formula & case & theory & remark & result \\
\hline
nitrogen substituting for oxygen in amorphous InGaZnO$_4$ & O site originally coordinated by Ga (1.91 Å) and three In (2.14, 2.26 and 2.33 Å) & HSE06 (relaxed in HSE06) & a learned potential made the glass; not checked against measurements, and a related check on crystals missed; one site in one model & O-vacancy filling reaction energy vs. ½N$_2$ (q$_{empty}$ = 0, q$_{filled}$ = -1, E$_F$ at CBM, favorable below zero) -0.13 eV; O-vacancy filling reaction energy vs. ½N$_2$ (q$_{empty}$ = +2, q$_{filled}$ = -1, E$_F$ at CBM, favorable below zero) 0.00 eV \\
F on O's site in amorphous In-Ga-Zn oxide (In:Ga:Zn = 1:4:1) & at an O site originally bonded to Ga at 1.87 Å, Ga at 2.10 Å, In at 2.18 Å & r²SCAN & a learned potential made the glass; not checked against measurements; one site in one model & O-vacancy filling reaction energy vs. ½F$_2$ (q$_{empty}$ = 0, q$_{filled}$ = +1, E$_F$ at CBM, favorable below zero) -5.44 eV; O-vacancy filling reaction energy vs. ½F$_2$ (q$_{empty}$ = +2, q$_{filled}$ = +1, E$_F$ at CBM, favorable below zero) -4.61 eV \\
Cl on O's site in amorphous In-Ga oxide (In:Ga = 3:1) & mean over sites & r²SCAN & a learned potential made the glass; not checked against measurements & O-vacancy filling reaction energy vs. ½Cl$_2$ (q$_{empty}$ = +2, q$_{filled}$ = +1, E$_F$ at CBM, favorable below zero) -1.02 eV \\
one F atom replacing one O atom in amorphous In-Ga-Zn oxide (In:Ga:Zn atomic ratio 2:1:1) & where the host O had bonds of 1.84 Å to Ga, 1.86 Å to Zn and 2.14 Å to In & HISS & a learned potential made the glass; not checked against measurements; one site in one model; includes a lasting rearrangement of the glass & O-vacancy filling reaction energy vs. ½F$_2$ (q$_{empty}$ = 0, q$_{filled}$ = +1, E$_F$ at CBM, favorable below zero) -4.78 eV; O-vacancy filling reaction energy vs. ½F$_2$ (q$_{empty}$ = +2, q$_{filled}$ = +1, E$_F$ at CBM, favorable below zero) -5.19 eV \\
one F atom replacing one O atom in amorphous In-Ga-Zn oxide (In:Ga:Zn atomic ratio 4:2:3) & averaged over sites & DD-PBE0 & a learned potential made the glass; not checked against measurements; the sites that gave a value needn't be typical & O-vacancy filling reaction energy vs. ½F$_2$ (q$_{empty}$ = +2, q$_{filled}$ = +1, E$_F$ at CBM, favorable below zero) -4.76 eV \\
N_O defect in a-In-Zn-O (In/Zn = 1/3) & O site, first shell in the undefected cell: 2 Zn at 1.99, 2.02 Å + 2 In at 2.13, 2.30 Å & HSE06 (relaxed in HSE06) & a learned potential made the glass; not checked against measurements, and a related check on crystals missed; one site in one model & O-vacancy filling reaction energy vs. ½N$_2$ (q$_{empty}$ = 0, q$_{filled}$ = -1, E$_F$ at CBM, favorable below zero) 0.33 eV; O-vacancy filling reaction energy vs. ½N$_2$ (q$_{empty}$ = +2, q$_{filled}$ = -1, E$_F$ at CBM, favorable below zero) 0.57 eV \\
F_O defect in a-In-Zn-O (In/Zn = 5/1) & at an O site with original bond lengths of 1.86 and 1.98 Å (Zn–O) and 2.04 Å (In–O) & HSE06 (relaxed in HSE06) & a learned potential made the glass; not checked against measurements; one site in one model & O-vacancy filling reaction energy vs. ½F$_2$ (q$_{empty}$ = 0, q$_{filled}$ = +1, E$_F$ at CBM, favorable below zero) -3.71 eV; O-vacancy filling reaction energy vs. ½F$_2$ (q$_{empty}$ = +2, q$_{filled}$ = +1, E$_F$ at CBM, favorable below zero) -4.38 eV \\
F on O's site in amorphous In-Ga-Zn oxide (In:Ga:Zn = 2:1:3) & at an O site originally bonded to In at 2.15 Å, In at 2.18 Å, In at 2.22 Å, In at 2.28 Å & HSE06 (relaxed in HSE06) & a learned potential made the glass; not checked against measurements; one site in one model & O-vacancy filling reaction energy vs. ½F$_2$ (q$_{empty}$ = +2, q$_{filled}$ = +1, E$_F$ at CBM, favorable below zero) -3.91 eV \\
one F atom replacing one O atom in amorphous In-Ga-Zn oxide (In:Ga:Zn atomic ratio 1:3:2) & original O-site coordination: 1 Ga + 2 In at 1.85, 2.09 and 2.09 Å, respectively & HISS & a learned potential made the glass; not checked against measurements; one site in one model & O-vacancy filling reaction energy vs. ½F$_2$ (q$_{empty}$ = 0, q$_{filled}$ = +1, E$_F$ at CBM, favorable below zero) -3.99 eV; O-vacancy filling reaction energy vs. ½F$_2$ (q$_{empty}$ = +2, q$_{filled}$ = +1, E$_F$ at CBM, favorable below zero) -4.72 eV \\
N_O defect in a-Ga-Zn-O (Ga/Zn = 1/2) & O site originally coordinated by Ga (1.87 Å) and three Zn (1.99, 2.20 and 2.21 Å) & HSE06 & a learned potential made the glass; not checked against measurements, and a related check on crystals missed; one site in one model & O-vacancy filling reaction energy vs. ½N$_2$ (q$_{empty}$ = 0, q$_{filled}$ = -1, E$_F$ at CBM, favorable below zero) -0.25 eV; O-vacancy filling reaction energy vs. ½N$_2$ (q$_{empty}$ = +2, q$_{filled}$ = -1, E$_F$ at CBM, favorable below zero) -1.53 eV \\
one Cl atom replacing one O atom in amorphous In-Ga-Zn oxide (In:Ga:Zn atomic ratio 2:1:2) & where the host O had bonds of 1.80 Å to Ga, 1.96 Å to Zn and 2.10 Å to In & DD-PBE0 & a learned potential made the glass; not checked against measurements; one site in one model & O-vacancy filling reaction energy vs. ½Cl$_2$ (q$_{empty}$ = 0, q$_{filled}$ = +1, E$_F$ at CBM, favorable below zero) -0.98 eV; O-vacancy filling reaction energy vs. ½Cl$_2$ (q$_{empty}$ = +2, q$_{filled}$ = +1, E$_F$ at CBM, favorable below zero) -2.19 eV \\
F on O's site in amorphous In-Zn oxide (In:Zn = 2:1) & mean over 4 sites with 4 In around the replaced O & HSE06 & a learned potential made the glass; not checked against measurements & O-vacancy filling reaction energy vs. ½F$_2$ (q$_{empty}$ = +2, q$_{filled}$ = +1, E$_F$ at CBM, favorable below zero) -3.82 eV \\
N_O defect in a-In-Zn-O (In/Zn = 1/5) & O site, first shell in the undefected cell: 2 Zn at 1.98, 2.01 Å + 2 In at 2.16, 2.23 Å & HISS & a learned potential made the glass; not checked against measurements, and a related check on crystals missed; one site in one model & O-vacancy filling reaction energy vs. ½N$_2$ (q$_{empty}$ = 0, q$_{filled}$ = -1, E$_F$ at CBM, favorable below zero) -0.23 eV; O-vacancy filling reaction energy vs. ½N$_2$ (q$_{empty}$ = +2, q$_{filled}$ = -1, E$_F$ at CBM, favorable below zero) -0.94 eV \\
one Cl atom replacing one O atom in amorphous In-Ga-Zn oxide (In:Ga:Zn atomic ratio 5:1:3) & O site originally coordinated by Zn (2.10 Å) and three In (2.10, 2.12 and 2.33 Å) & DD-PBE0 & a learned potential made the glass; not checked against measurements; one site in one model & O-vacancy filling reaction energy vs. ½Cl$_2$ (q$_{empty}$ = 0, q$_{filled}$ = +1, E$_F$ at CBM, favorable below zero) -1.56 eV; O-vacancy filling reaction energy vs. ½Cl$_2$ (q$_{empty}$ = +2, q$_{filled}$ = +1, E$_F$ at CBM, favorable below zero) -1.78 eV \\
N_O defect in a-In-Ga-O (In/Ga = 1/2) & averaged over sites & HSE06 (relaxed in HSE06) & a learned potential made the glass; not checked against measurements, and a related check on crystals missed & O-vacancy filling reaction energy vs. ½N$_2$ (q$_{empty}$ = 0, q$_{filled}$ = -1, E$_F$ at CBM, favorable below zero) -0.18 eV; O-vacancy filling reaction energy vs. ½N$_2$ (q$_{empty}$ = +2, q$_{filled}$ = -1, E$_F$ at CBM, favorable below zero) -0.63 eV \\
one N atom replacing one O atom in amorphous In-Ga-Zn oxide (In:Ga:Zn atomic ratio 2:3:1) & at an O site with original bond lengths of 1.85 and 2.02 Å (Ga–O) and 2.09 Å (In–O) & HISS & a learned potential made the glass; not checked against measurements, and a related check on crystals missed; one site in one model; includes a lasting rearrangement of the glass & O-vacancy filling reaction energy vs. ½N$_2$ (q$_{empty}$ = 0, q$_{filled}$ = -1, E$_F$ at CBM, favorable below zero) 0.43 eV; O-vacancy filling reaction energy vs. ½N$_2$ (q$_{empty}$ = +2, q$_{filled}$ = -1, E$_F$ at CBM, favorable below zero) 0.15 eV \\
N on O's site in amorphous In-Ga-Zn oxide (In:Ga:Zn = 5:1:6) & at an O site originally bonded to Zn at 1.90 Å, Zn at 1.93 Å, In at 2.09 Å & r²SCAN & a learned potential made the glass; not checked against measurements, and a related check on crystals missed; one site in one model & O-vacancy filling reaction energy vs. ½N$_2$ (q$_{empty}$ = 0, q$_{filled}$ = -1, E$_F$ at CBM, favorable below zero) 0.93 eV; O-vacancy filling reaction energy vs. ½N$_2$ (q$_{empty}$ = +2, q$_{filled}$ = -1, E$_F$ at CBM, favorable below zero) 1.61 eV \\
one N atom replacing one O atom in amorphous In-Ga-Zn oxide (In:Ga:Zn atomic ratio 4:1:1) & original local environment of the O site: 1 Ga at 2.00 Å, 1 Zn at 2.07 Å, 2 In at 2.27 and 2.30 Å & HSE06 & a learned potential made the glass; not checked against measurements, and a related check on crystals missed; one site in one model & O-vacancy filling reaction energy vs. ½N$_2$ (q$_{empty}$ = +2, q$_{filled}$ = -1, E$_F$ at CBM, favorable below zero) 2.39 eV \\
F_O defect in a-In-Zn-O (In/Zn = 1/1) & at an O site with original bond lengths of 1.87 and 1.95 Å (Zn–O) and 2.03 Å (In–O) & HISS & a learned potential made the glass; not checked against measurements; one site in one model & O-vacancy filling reaction energy vs. ½F$_2$ (q$_{empty}$ = 0, q$_{filled}$ = +1, E$_F$ at CBM, favorable below zero) -3.85 eV; O-vacancy filling reaction energy vs. ½F$_2$ (q$_{empty}$ = +2, q$_{filled}$ = +1, E$_F$ at CBM, favorable below zero) -4.88 eV \\
N_O defect in a-Ga-Zn-O (Ga/Zn = 2/1) & O site, first shell in the undefected cell: 2 Ga at 1.85, 2.03 Å + 2 Zn at 2.12, 2.15 Å & HSE06 (relaxed in HSE06) & a learned potential made the glass; not checked against measurements, and a related check on crystals missed; one site in one model & O-vacancy filling reaction energy vs. ½N$_2$ (q$_{empty}$ = 0, q$_{filled}$ = -1, E$_F$ at CBM, favorable below zero) -0.51 eV; O-vacancy filling reaction energy vs. ½N$_2$ (q$_{empty}$ = +2, q$_{filled}$ = -1, E$_F$ at CBM, favorable below zero) -1.24 eV \\
F on O's site in amorphous Ga-Zn oxide (Ga:Zn = 5:1) & at an O site originally bonded to Ga at 1.79 Å, Ga at 1.88 Å, Ga at 1.91 Å & DD-PBE0 & a learned potential made the glass; not checked against measurements; one site in one model & O-vacancy filling reaction energy vs. ½F$_2$ (q$_{empty}$ = 0, q$_{filled}$ = +1, E$_F$ at CBM, favorable below zero) -1.71 eV \\
F on O's site in amorphous In-Ga-Zn oxide (In:Ga:Zn = 3:2:1) & at an O site originally bonded to Ga at 1.88 Å, Zn at 1.98 Å, In at 2.36 Å, In at 2.58 Å & HSE06 & a learned potential made the glass; not checked against measurements; one site in one model & O-vacancy filling reaction energy vs. ½F$_2$ (q$_{empty}$ = 0, q$_{filled}$ = +1, E$_F$ at CBM, favorable below zero) -4.87 eV; O-vacancy filling reaction energy vs. ½F$_2$ (q$_{empty}$ = +2, q$_{filled}$ = +1, E$_F$ at CBM, favorable below zero) -4.87 eV \\
nitrogen substituting for oxygen in amorphous In$_2$O$_3$ & O site originally coordinated by four In atoms at 2.06, 2.13, 2.21 and 2.44 Å & HISS & a learned potential made the glass; not checked against measurements, and a related check on crystals missed; one site in one model & O-vacancy filling reaction energy vs. ½N$_2$ (q$_{empty}$ = 0, q$_{filled}$ = -1, E$_F$ at CBM, favorable below zero) 0.44 eV \\
one F atom replacing one O atom in amorphous In-Ga-Zn oxide (In:Ga:Zn atomic ratio 3:1:1) & on a threefold-coordinated O site with In neighbors at 2.09, 2.12 and 2.15 Å in the pristine host & HSE06 (relaxed in HSE06) & a learned potential made the glass; not checked against measurements; one site in one model & O-vacancy filling reaction energy vs. ½F$_2$ (q$_{empty}$ = +2, q$_{filled}$ = +1, E$_F$ at CBM, favorable below zero) -4.29 eV \\
F_O defect in a-In-Ga-O (In/Ga = 1/5) & on a threefold-coordinated O site with Ga neighbors at 1.85, 1.85 and 1.89 Å in the pristine host & DD-PBE0 & a learned potential made the glass; not checked against measurements; one site in one model & O-vacancy filling reaction energy vs. ½F$_2$ (q$_{empty}$ = 0, q$_{filled}$ = +1, E$_F$ at CBM, favorable below zero) -3.65 eV; O-vacancy filling reaction energy vs. ½F$_2$ (q$_{empty}$ = +2, q$_{filled}$ = +1, E$_F$ at CBM, favorable below zero) -5.35 eV \\
one N atom replacing one O atom in amorphous In-Ga-Zn oxide (In:Ga:Zn atomic ratio 1:2:1) & where the host O had bonds of 1.85 Å to Ga, 1.94 Å to Zn and 2.27 Å to In & HSE06 (relaxed in HSE06) & a learned potential made the glass; not checked against measurements, and a related check on crystals missed; one site in one model & O-vacancy filling reaction energy vs. ½N$_2$ (q$_{empty}$ = 0, q$_{filled}$ = -1, E$_F$ at CBM, favorable below zero) 0.35 eV; O-vacancy filling reaction energy vs. ½N$_2$ (q$_{empty}$ = +2, q$_{filled}$ = -1, E$_F$ at CBM, favorable below zero) -0.88 eV \\
fluorine substituting for oxygen in amorphous Ga$_2$O$_3$ & on a threefold-coordinated O site with Ga neighbors at 1.86, 1.86 and 1.91 Å in the pristine host & HISS & a learned potential made the glass; not checked against measurements; one site in one model & O-vacancy filling reaction energy vs. ½F$_2$ (q$_{empty}$ = 0, q$_{filled}$ = +1, E$_F$ at CBM, favorable below zero) -3.20 eV; O-vacancy filling reaction energy vs. ½F$_2$ (q$_{empty}$ = +2, q$_{filled}$ = +1, E$_F$ at CBM, favorable below zero) -6.82 eV \\
one F atom replacing one O atom in amorphous In-Ga-Zn oxide (In:Ga:Zn atomic ratio 1:3:6) & O site, first shell in the undefected cell: 2 Ga at 1.87, 1.95 Å + 2 Zn at 1.99, 2.33 Å & HISS & a learned potential made the glass; not checked against measurements; one site in one model & O-vacancy filling reaction energy vs. ½F$_2$ (q$_{empty}$ = 0, q$_{filled}$ = +1, E$_F$ at CBM, favorable below zero) -4.38 eV; O-vacancy filling reaction energy vs. ½F$_2$ (q$_{empty}$ = +2, q$_{filled}$ = +1, E$_F$ at CBM, favorable below zero) -4.98 eV \\
one N atom replacing one O atom in amorphous In-Ga-Zn oxide (In:Ga:Zn atomic ratio 1:1:4) & oxygen site, nearest neighbors in the defect-free cell: Ga 1.84 Å, Zn 1.99 Å, In 2.18 Å, Zn 2.25 Å & HSE06 (relaxed in HSE06) & a learned potential made the glass; not checked against measurements, and a related check on crystals missed; one site in one model & O-vacancy filling reaction energy vs. ½N$_2$ (q$_{empty}$ = 0, q$_{filled}$ = -1, E$_F$ at CBM, favorable below zero) -0.18 eV; O-vacancy filling reaction energy vs. ½N$_2$ (q$_{empty}$ = +2, q$_{filled}$ = -1, E$_F$ at CBM, favorable below zero) -0.61 eV \\
F_O defect in a-Ga-Zn-O (Ga/Zn = 1/5) & O site originally coordinated by four Zn atoms at 1.90, 1.95, 1.99 and 2.06 Å & HSE06 & a learned potential made the glass; not checked against measurements; one site in one model & O-vacancy filling reaction energy vs. ½F$_2$ (q$_{empty}$ = 0, q$_{filled}$ = +1, E$_F$ at CBM, favorable below zero) -3.94 eV; O-vacancy filling reaction energy vs. ½F$_2$ (q$_{empty}$ = +2, q$_{filled}$ = +1, E$_F$ at CBM, favorable below zero) -4.56 eV \\
F on O's site in amorphous In-Ga oxide (In:Ga = 2:1) & at an O site originally bonded to In at 2.12 Å, In at 2.15 Å, In at 2.24 Å, In at 2.26 Å & HISS & a learned potential made the glass; not checked against measurements; one site in one model & O-vacancy filling reaction energy vs. ½F$_2$ (q$_{empty}$ = 0, q$_{filled}$ = +1, E$_F$ at CBM, favorable below zero) -4.89 eV; O-vacancy filling reaction energy vs. ½F$_2$ (q$_{empty}$ = +2, q$_{filled}$ = +1, E$_F$ at CBM, favorable below zero) -5.20 eV \\
one N atom replacing one O atom in amorphous In-Ga-Zn oxide (In:Ga:Zn atomic ratio 10:1:1) & O site originally coordinated by four In atoms at 2.11, 2.18, 2.20 and 2.44 Å & HSE06 (relaxed in HSE06) & a learned potential made the glass; not checked against measurements, and a related check on crystals missed; one site in one model & O-vacancy filling reaction energy vs. ½N$_2$ (q$_{empty}$ = 0, q$_{filled}$ = -1, E$_F$ at CBM, favorable below zero) 1.02 eV \\